- CaLaY2Bi4 in P2/m: r2SCAN+rVV10 La quadrupolar coupling constant C$_{Q}$ (absolute value) 2.50 MHz, highest nuclear quadrupole resonance frequency of lanthanum 0.536 MHz